First-principles data

r2SCAN run on orthorhombic C2OSc6 (Pnnm, orthorhombic) finished: site moments (C) = -0.08 μB
r2SCAN+U run on Gd5Mo2O12 (P1) finished: bulk modulus = 153 GPa
r2SCAN run on hexagonal As2CoTa6 (P-62m, hexagonal) finished: states at the Fermi level = 0.79 per eV per atom
r2SCAN+rVV10 run on GaSn2Sb (I-42d) finished: volume = 31.9 Å³/atom
r2SCAN run on CaSn5 (P6/mmm) finished: energy of formation = -0.15 eV/atom
r2SCAN+rVV10 run on monoclinic C2H8AuClN4S2 (C2/c, monoclinic) finished: field gradient Vzz (Cl) = -1.27 ×10²¹ V/m², field gradient's asymmetry (Cl) = 0.79, quadrupole coupling size (Cl) = 2.51 MHz, highest NQR line (Cl) = 1.38 MHz
r2SCAN run on tetragonal Mg4Pd2Sr (P4_2/mnm, tetragonal) finished: plasma frequency = 5.14 eV, rms Fermi velocity = 6.90 ×10⁵ m/s, resistivity times mean free path = 14.0 ×10⁻¹⁶ Ω m², lowest plasma frequency = 4.86 eV, highest plasma frequency = 5.67 eV, resistivity times mean free path along best axis = 11.8 ×10⁻¹⁶ Ω m²
r2SCAN run on hexagonal Hf2PTe (P6_3/mmc, hexagonal) finished: nearest neighbours (Hf–P) = 2.54 Å, nearest neighbours (Hf–Te) = 3.00 Å
r2SCAN run on monoclinic Ag2Ga2Zn3 (C2/m, monoclinic) finished: volume = 16.1 Å³/atom
r2SCAN run on monoclinic Ga2Mg3Zn4 (C2/m, monoclinic) finished: mean Bader basin volume (Mg) = 6.4 Å³, mean Bader basin volume (Zn) = 21.4 Å³, mean Bader basin volume (Ga) = 24.6 Å³
r2SCAN run on YNi2As2 (P4/nmm) (remark: metallic, and in good metals electrons carry most of the heat) finished: bulk over shear modulus = 2.74, longitudinal sound speed = 5.17 km/s, transverse sound speed = 2.56 km/s, mean sound speed = 2.88 km/s, Debye temperature = 341 K, minimum lattice thermal conductivity = 0.91 W/(m K)
r2SCAN run on orthorhombic Cu5La2Ni5 (Pmmm, orthorhombic) finished: electrons per atom (filled shells, La 5d) = 2.5, band centre from the Fermi level (filled shells, La 5d) = -2.88 eV, electrons per atom (filled shells, La 4f) = 0.2, band centre from the Fermi level (filled shells, La 4f) = -1.90 eV, electrons per atom (filled shells, Ni 3d) = 8.9, band centre from the Fermi level (filled shells, Ni 3d) = -1.53 eV
r2SCAN run on LaYS2 (R3m) finished: daylight through a 10 nm film = 67 %, width of hyperbolic range = 0.00 eV, mean interband ε2 from 800 to 2500 nm = 35
r2SCAN run on Y2Al3Ge2 (C2/m) finished: energy of formation = -0.58 eV/atom
r2SCAN+rVV10 run on monoclinic AsBaSb2 (C2/m, monoclinic) finished: states at Fermi level with spin-orbit coupling = 0.14 per eV per atom
r2SCAN+U run on AgCrOF4 (P-1) finished: elastic constant (C11) = 287 GPa, elastic constant (C12) = 34.0 GPa, elastic constant (C13) = 33.6 GPa, elastic constant (C22) = 57.1 GPa, elastic constant (C23) = 41.6 GPa, elastic constant (C33) = 72.0 GPa
r2SCAN run on monoclinic As2K2O8Th (P2_1/c, monoclinic) finished: nearest neighbours (As–O) = 1.68 Å, nearest neighbours (Th–O) = 2.38 Å, nearest neighbours (K–O) = 2.63 Å
r2SCAN run on tetragonal Cu2PdSi (I-4m2, tetragonal) finished: reflectance (450 nm) = 46 %, reflectance (550 nm) = 51 %, reflectance (633 nm) = 55 %, reflectance (650 nm) = 57 %
r2SCAN+rVV10 run on KNaCd2Br6 (R3) finished: nearest neighbours (Cd–Br) = 2.74 Å, nearest neighbours (Na–Br) = 2.99 Å, nearest neighbours (K–Br) = 3.13 Å
r2SCAN run on orthorhombic AgGeS2 (Pmn2_1, orthorhombic) finished: absorption of a small sphere in water (400 to 700 nm) = 13 μm²/μm³, absorption of a small sphere in water (700 to 1350 nm) = 4.9 μm²/μm³
r2SCAN run on Ba3AmTa2O9 (P-3m1) finished: plasma frequency = 0.85 eV, rms Fermi velocity = 1.54 ×10⁵ m/s, resistivity times mean free path = 157 ×10⁻¹⁶ Ω m², lowest plasma frequency = 0.85 eV, highest plasma frequency = 0.86 eV, resistivity times mean free path along best axis = 152 ×10⁻¹⁶ Ω m²
r2SCAN run on orthorhombic AuGa6Pd5 (Cmmm, orthorhombic) finished: absorption of a small sphere in water (400 to 700 nm) = 23 μm²/μm³, absorption of a small sphere in water (700 to 1350 nm) = 4.1 μm²/μm³
r2SCAN run on rhombohedral AgCa3Zn8 (R3m, rhombohedral) finished: unscreened plasma energy of free electrons = 4.69 eV, lowest plasmon = 11.27 eV, plasmonic quality −ε1/ε2 at 633 nm = 0.85, sunlight absorbed by an opaque piece = 26 %, daylight through a 10 nm film = 24 %, width of hyperbolic range = 0.00 eV
r2SCAN+rVV10 run on AmIF (P4/nmm) finished: mean Bader basin volume (Am) = 22.0 Å³, mean Bader basin volume (I) = 41.6 Å³, mean Bader basin volume (F) = 12.7 Å³